Calculated properties

hexagonal Ru in P63/mmc, no. 194, H_i–S_Ru defect pair, 96-atom host supercell
functional: PBEsol on rescaled r²SCAN geometries
remark: not checked against measurements
binding energy Eb in the most energetically favorable arrangement identified (positive values indicate attraction): 0.217 eV